Simulation summary

| formula | symmetry | functional | elongation of the equilibrium crystal shape | flatness of the crystal's equilibrium form | area fraction of the dominant facet family in the Wulff shape [%] | area-weighted mean surface energy from the Wulff construction [J m⁻²] | nanoparticle formation energy (size 5 nm) [eV/atom] | ECS sphericity |
|---|---|---|---|---|---|---|---|---|
| Ti3C2As | #194 | r2SCAN | 1.01 | 1 | 43 | 1.798 | -0.831 | 0.91 |